DFT results

compound; space group; method; remark; formation energy [eV per atom]
Ca₂BiTaO₆; I4/m; PBE; -; -2.5
Cu₂HgHfS₄; I4̄2m; LDA; doubtful: it includes the strain energy of another functional's geometry; -0.7